compound  symmetry  system  method  remark  result
tiemannite (mercuric selenide)  -  +2% biaxial strain in the (110) plane, other dimensions held  PET-OMat-S (machine-learned potential)  -  strain energy Es 6.749 meV atom⁻¹; average in-plane normal stress (+ tensile, − compressive) 1.698 GPa
monoclinic Cs₂TeBr₃Cl₃  Cm, #8  -  PBEsol+D3(BJ)  -  reciprocal of the direction-averaged inverse hole effective mass 1.227 m₀
tetragonal SnZn₂Sc₃  P4/mmm, #123  -  DFT-LDA  doubtful: it includes the strain energy of another functional's geometry  formation energy -0.47 eV per atom
cubic AuNaK₂F₆  Fm-3m, #225  -  SevenNet-0 (machine-learned potential)  without LO-TO splitting  highest-frequency Γ mode without LO–TO splitting 466 cm-1